DFT results

Ir in Fm-3m, cubic, substitutional-interstitial Mn-H pair (Mn on the Ir site), 108-atom host supercell by DFT (r2SCAN) -> Mn–H separation in the most stable configuration found 1.98 Å